Calculated properties

We ran a collision-limit estimate on PBE0-D3(BJ) on the gas-phase reaction Sc(dmae)3 → Sc(dmae)2 + dmae (dmae: 2-dimethylaminoethoxo) (remark: not checked against measurements; the functionals disagree widely) and found that its log10 of an upper bound on the high-pressure rate constant in s⁻¹ (200 °C) is -32.6, its log10 of an upper bound on the high-pressure rate constant in s⁻¹ (300 °C) is -23.1 and its log10 of an upper bound on the high-pressure rate constant in s⁻¹ (400 °C) is -16.5. When the gas-phase reaction CoMe(CO)4 → Co(CO)4 + Me is calculated with a collision-limit estimate on CCSD(T)//PBE0-D3(BJ) (remark: not checked against measurements; a large T1 diagnostic), the log10 of an upper bound on the high-pressure rate constant in s⁻¹ (200 °C) is -1.5, the log10 of an upper bound on the high-pressure rate constant in s⁻¹ (300 °C) is 2.0 and the log10 of an upper bound on the high-pressure rate constant in s⁻¹ (400 °C) is 4.5. We ran a collision-limit estimate on PBE0-D3(BJ) on the gas-phase reaction ZnHPh → ZnH + Ph (remark: not checked against measurements) and found that its log10 of an upper bound on the high-pressure rate constant in s⁻¹ (200 °C) is -18.5, its log10 of an upper bound on the high-pressure rate constant in s⁻¹ (300 °C) is -12.2 and its log10 of an upper bound on the high-pressure rate constant in s⁻¹ (400 °C) is -7.8. When the gas-phase reaction TaCl5(NH3) → TaCl5 + NH3 is calculated with a collision-limit estimate on PBE0-D3(BJ) (remark: not checked against measurements), the log10 of an upper bound on the high-pressure rate constant in s⁻¹ (200 °C) is 5.3, the log10 of an upper bound on the high-pressure rate constant in s⁻¹ (300 °C) is 7.4 and the log10 of an upper bound on the high-pressure rate constant in s⁻¹ (400 °C) is 8.9. We ran a collision-limit estimate on ωB97M-V//PBE0-D3(BJ) on the gas-phase reaction Sc(nPr)Cl2 → ScCl2 + nPr (remark: not checked against measurements) and found that its log10 of an upper bound on the high-pressure rate constant in s⁻¹ (200 °C) is -11.2, its log10 of an upper bound on the high-pressure rate constant in s⁻¹ (300 °C) is -5.8 and its log10 of an upper bound on the high-pressure rate constant in s⁻¹ (400 °C) is -2.0. When the gas-phase reaction PCl5 → PCl4 + Cl is calculated with a collision-limit estimate on CCSD(T)//PBE0-D3(BJ) (remark: not checked against measurements), the log10 of an upper bound on the high-pressure rate constant in s⁻¹ (200 °C) is -7.1, the log10 of an upper bound on the high-pressure rate constant in s⁻¹ (300 °C) is -2.6 and the log10 of an upper bound on the high-pressure rate constant in s⁻¹ (400 °C) is 0.5. When the gas-phase reaction MoF(OH)4 → Mo(OH)4 + F is calculated with a collision-limit estimate on CCSD(T)//PBE0-D3(BJ) (remark: not checked against measurements), the log10 of an upper bound on the high-pressure rate constant in s⁻¹ (200 °C) is -31.3, the log10 of an upper bound on the high-pressure rate constant in s⁻¹ (300 °C) is -22.7 and the log10 of an upper bound on the high-pressure rate constant in s⁻¹ (400 °C) is -16.7. When the gas-phase reaction ZnF(OH) → ZnF + OH is calculated with a collision-limit estimate on CCSD(T)//PBE0-D3(BJ) (remark: not checked against measurements), the log10 of an upper bound on the high-pressure rate constant in s⁻¹ (200 °C) is -28.4, the log10 of an upper bound on the high-pressure rate constant in s⁻¹ (300 °C) is -20.4 and the log10 of an upper bound on the high-pressure rate constant in s⁻¹ (400 °C) is -14.8. When the gas-phase reaction SiH3(NMe2) → SiH2(NMe2) + H is calculated with a collision-limit estimate on r2SCAN-D4//PBE0-D3(BJ) (remark: not checked against measurements), the log10 of an upper bound on the high-pressure rate constant in s⁻¹ (200 °C) is -22.1, the log10 of an upper bound on the high-pressure rate constant in s⁻¹ (300 °C) is -15.3 and the log10 of an upper bound on the high-pressure rate constant in s⁻¹ (400 °C) is -10.5. We ran a collision-limit estimate on ωB97M-V//PBE0-D3(BJ) on the gas-phase reaction [FeI2]2 → 2 FeI2 (remark: not checked against measurements; spin-contaminated; a ground state's spin is unsure) and found that its log10 of an upper bound on the high-pressure rate constant in s⁻¹ (200 °C) is 1.0, its log10 of an upper bound on the high-pressure rate constant in s⁻¹ (300 °C) is 4.1 and its log10 of an upper bound on the high-pressure rate constant in s⁻¹ (400 °C) is 6.3. We ran a collision-limit estimate on ωB97M(2)//PBE0-D3(BJ) on the gas-phase reaction BMe(OMe)2 → B(OMe)2 + Me (remark: not checked against measurements) and found that its log10 of an upper bound on the high-pressure rate constant in s⁻¹ (200 °C) is -31.0, its log10 of an upper bound on the high-pressure rate constant in s⁻¹ (300 °C) is -22.3 and its log10 of an upper bound on the high-pressure rate constant in s⁻¹ (400 °C) is -16.3. When the gas-phase reaction SiMe3(CH2SiMe3) → SiMe3 + CH2SiMe3 is calculated with a collision-limit estimate on r2SCAN-D4//PBE0-D3(BJ) (remark: not checked against measurements), the log10 of an upper bound on the high-pressure rate constant in s⁻¹ (200 °C) is -18.2, the log10 of an upper bound on the high-pressure rate constant in s⁻¹ (300 °C) is -11.4 and the log10 of an upper bound on the high-pressure rate constant in s⁻¹ (400 °C) is -6.7. When the gas-phase reaction ZnCl(OtBu) → ZnCl + OtBu is calculated with a collision-limit estimate on PBE0-D3(BJ) (remark: not checked against measurements), the log10 of an upper bound on the high-pressure rate constant in s⁻¹ (200 °C) is -18.4, the log10 of an upper bound on the high-pressure rate constant in s⁻¹ (300 °C) is -11.9 and the log10 of an upper bound on the high-pressure rate constant in s⁻¹ (400 °C) is -7.4. We ran a collision-limit estimate on r2SCAN-D4//PBE0-D3(BJ) on the gas-phase reaction TeEt2 → TeEt + Et (remark: not checked against measurements) and found that its log10 of an upper bound on the high-pressure rate constant in s⁻¹ (200 °C) is -1.4, its log10 of an upper bound on the high-pressure rate constant in s⁻¹ (300 °C) is 2.3 and its log10 of an upper bound on the high-pressure rate constant in s⁻¹ (400 °C) is 4.9. We ran a collision-limit estimate on PBE0-D3(BJ) on the gas-phase reaction Zr(NMe2)3(OSiH3) → Zr(NMe2)2(OSiH3) + NMe2 (remark: not checked against measurements) and found that its log10 of an upper bound on the high-pressure rate constant in s⁻¹ (200 °C) is -18.9, its log10 of an upper bound on the high-pressure rate constant in s⁻¹ (300 °C) is -12.1 and its log10 of an upper bound on the high-pressure rate constant in s⁻¹ (400 °C) is -7.3. We ran a collision-limit estimate on CCSD(T)//PBE0-D3(BJ) on the gas-phase reaction GeCl3(NHEt) → GeCl3 + NHEt (remark: not checked against measurements) and found that its log10 of an upper bound on the high-pressure rate constant in s⁻¹ (200 °C) is -18.0, its log10 of an upper bound on the high-pressure rate constant in s⁻¹ (300 °C) is -11.4 and its log10 of an upper bound on the high-pressure rate constant in s⁻¹ (400 °C) is -6.8. When the gas-phase reaction Zr(vinyl)4 → Zr(vinyl)3 + vinyl is calculated with a collision-limit estimate on ωB97M(2)//PBE0-D3(BJ) (remark: not checked against measurements), the log10 of an upper bound on the high-pressure rate constant in s⁻¹ (200 °C) is -15.9, the log10 of an upper bound on the high-pressure rate constant in s⁻¹ (300 °C) is -9.8 and the log10 of an upper bound on the high-pressure rate constant in s⁻¹ (400 °C) is -5.6. When the gas-phase reaction [BH2F]2 → 2 BH2F is calculated with a collision-limit estimate on ωB97M-V//PBE0-D3(BJ) (remark: not checked against measurements), the log10 of an upper bound on the high-pressure rate constant in s⁻¹ (200 °C) is 11.8 and the log10 of an upper bound on the high-pressure rate constant in s⁻¹ (300 °C) is 12.9. When the gas-phase reaction HfCpCl3 → HfCl3 + Cp is calculated with a collision-limit estimate on r2SCAN-D4//PBE0-D3(BJ) (remark: not checked against measurements), the log10 of an upper bound on the high-pressure rate constant in s⁻¹ (200 °C) is -24.6, the log10 of an upper bound on the high-pressure rate constant in s⁻¹ (300 °C) is -16.7 and the log10 of an upper bound on the high-pressure rate constant in s⁻¹ (400 °C) is -11.2. We ran a collision-limit estimate on PBE0-D3(BJ) on the gas-phase reaction Si(NMe2)3(OMe) → Si(NMe2)2(OMe) + NMe2 (remark: not checked against measurements) and found that its log10 of an upper bound on the high-pressure rate constant in s⁻¹ (200 °C) is -23.0, its log10 of an upper bound on the high-pressure rate constant in s⁻¹ (300 °C) is -15.4 and its log10 of an upper bound on the high-pressure rate constant in s⁻¹ (400 °C) is -10.1. We ran a collision-limit estimate on ωB97M-V//PBE0-D3(BJ) on the gas-phase reaction [Ge(NH2)2]2 → 2 Ge(NH2)2 (remark: not checked against measurements; at the collision or kT/h limit) and found that its log10 of an upper bound on the high-pressure rate constant in s⁻¹ (400 °C) is 13.1. We ran a collision-limit estimate on ωB97M(2)//PBE0-D3(BJ) on the gas-phase reaction Si(NH2)3(NMe2) → Si(NH2)2(NMe2) + NH2 (remark: not checked against measurements) and found that its log10 of an upper bound on the high-pressure rate constant in s⁻¹ (200 °C) is -32.9, its log10 of an upper bound on the high-pressure rate constant in s⁻¹ (300 °C) is -23.8 and its log10 of an upper bound on the high-pressure rate constant in s⁻¹ (400 °C) is -17.4. We ran a collision-limit estimate on r2SCAN-D4//PBE0-D3(BJ) on the gas-phase reaction InCl2(NSi2H6) → InCl2 + NSi2H6 (NSi2H6: disilylamido) (remark: not checked against measurements) and found that its log10 of an upper bound on the high-pressure rate constant in s⁻¹ (200 °C) is -11.8, its log10 of an upper bound on the high-pressure rate constant in s⁻¹ (300 °C) is -6.3 and its log10 of an upper bound on the high-pressure rate constant in s⁻¹ (400 °C) is -2.5. When the gas-phase reaction [InCl2(SH)]2 → 2 InCl2(SH) is calculated with a collision-limit estimate on ωB97M-V//PBE0-D3(BJ) (remark: not checked against measurements), the log10 of an upper bound on the high-pressure rate constant in s⁻¹ (200 °C) is 4.7, the log10 of an upper bound on the high-pressure rate constant in s⁻¹ (300 °C) is 7.4 and the log10 of an upper bound on the high-pressure rate constant in s⁻¹ (400 °C) is 9.4. When the gas-phase reaction AlH2Me → AlHMe + H is calculated with a collision-limit estimate on CCSD(T)//PBE0-D3(BJ) (remark: not checked against measurements), the log10 of an upper bound on the high-pressure rate constant in s⁻¹ (200 °C) is -22.2, the log10 of an upper bound on the high-pressure rate constant in s⁻¹ (300 °C) is -15.3 and the log10 of an upper bound on the high-pressure rate constant in s⁻¹ (400 °C) is -10.5. When the gas-phase reaction [La(NMe2)3]2 → 2 La(NMe2)3 is calculated with a collision-limit estimate on PBE0-D3(BJ) (remark: not checked against measurements), the log10 of an upper bound on the high-pressure rate constant in s⁻¹ (200 °C) is -2.1, the log10 of an upper bound on the high-pressure rate constant in s⁻¹ (300 °C) is 1.7 and the log10 of an upper bound on the high-pressure rate constant in s⁻¹ (400 °C) is 4.3. We ran a collision-limit estimate on CCSD(T)//PBE0-D3(BJ) on the gas-phase reaction Ag(OMe) → Ag + OMe (remark: not checked against measurements) and found that its log10 of an upper bound on the high-pressure rate constant in s⁻¹ (200 °C) is -3.7, its log10 of an upper bound on the high-pressure rate constant in s⁻¹ (300 °C) is -0.3 and its log10 of an upper bound on the high-pressure rate constant in s⁻¹ (400 °C) is 2.1. We ran a collision-limit estimate on r2SCAN-D4//PBE0-D3(BJ) on the gas-phase reaction TiCl3(NMe2) → TiCl3 + NMe2 (remark: not checked against measurements) and found that its log10 of an upper bound on the high-pressure rate constant in s⁻¹ (200 °C) is -14.9, its log10 of an upper bound on the high-pressure rate constant in s⁻¹ (300 °C) is -9.0 and its log10 of an upper bound on the high-pressure rate constant in s⁻¹ (400 °C) is -4.9. When the gas-phase reaction BMe2Cl → BMeCl + Me is calculated with a collision-limit estimate on CCSD(T)//PBE0-D3(BJ) (remark: not checked against measurements), the log10 of an upper bound on the high-pressure rate constant in s⁻¹ (200 °C) is -28.9, the log10 of an upper bound on the high-pressure rate constant in s⁻¹ (300 °C) is -20.5 and the log10 of an upper bound on the high-pressure rate constant in s⁻¹ (400 °C) is -14.7. We ran a collision-limit estimate on ωB97M(2)//PBE0-D3(BJ) on the gas-phase reaction GeMe3(SiH3) → GeMe2(SiH3) + Me (remark: not checked against measurements) and found that its log10 of an upper bound on the high-pressure rate constant in s⁻¹ (200 °C) is -17.4, its log10 of an upper bound on the high-pressure rate constant in s⁻¹ (300 °C) is -11.1 and its log10 of an upper bound on the high-pressure rate constant in s⁻¹ (400 °C) is -6.7. When the gas-phase reaction GaCl → Ga + Cl is calculated with a collision-limit estimate on CCSD(T)//PBE0-D3(BJ) (remark: not checked against measurements), the log10 of an upper bound on the high-pressure rate constant in s⁻¹ (200 °C) is -35.3, the log10 of an upper bound on the high-pressure rate constant in s⁻¹ (300 °C) is -26.5 and the log10 of an upper bound on the high-pressure rate constant in s⁻¹ (400 °C) is -20.3. When the gas-phase reaction SnMe2Cl2 → SnMe2Cl + Cl is calculated with a collision-limit estimate on PBE0-D3(BJ) (remark: not checked against measurements), the log10 of an upper bound on the high-pressure rate constant in s⁻¹ (200 °C) is -25.9, the log10 of an upper bound on the high-pressure rate constant in s⁻¹ (300 °C) is -18.4 and the log10 of an upper bound on the high-pressure rate constant in s⁻¹ (400 °C) is -13.1.